r2SCAN shifted to the HSE06 gap run on InPO4·2H2O (P21/c, no. 14) finished: direct-transition absorption onset at α = 1 × 10⁴ cm⁻¹ = 6.84 eV, computed excess of the optical onset over the energy gap = 0.81 eV, direct-transition absorption onset at α = 10 × 10⁴ cm⁻¹ = 7.57 eV, direct optical absorption coefficient α at λ = 589 nm = 0.00 per μm, η_max of an ideal 0.5 μm thick solar cell (direct transitions only) = 0.0 %